First-principles data

We ran LAK on r2SCAN geometries on a Zn atom (bonded to 4 O; 3.62 Å from the defect) at an O vacancy holding one H (charge +1; as H on metal; the missing O was bonded to 4 Zn; nearest metals Zn at 2.0 Å, Zn at 2.0 Å, Zn at 2.0 Å, Zn at 3.0 Å and Zn at 3.4 Å) in a-InGaZnO (In:Ga:Zn = 1:1:4) (remark: such values missed their lab check; a learned potential made the glass) and found that its C_Q (e²qQ/h) of ⁶⁷Zn is -18.1 MHz.
When a Zn atom (bonded to 4 O; 3.62 Å from the defect) at an O vacancy (charge 0; the missing O was bonded to 2 In and 1 Ga; nearest metals Ga at 1.2 Å, In at 1.8 Å, In at 2.6 Å, Ga at 3.3 Å and Zn at 3.6 Å) in InGaZnO₄ (amorphous, low density, 5.53 g/cm³) is calculated with HSE06 on r2SCAN geometries (remark: such values missed their lab check; a learned potential made the glass), the C_Q (e²qQ/h) of ⁶⁷Zn is 20.3 MHz.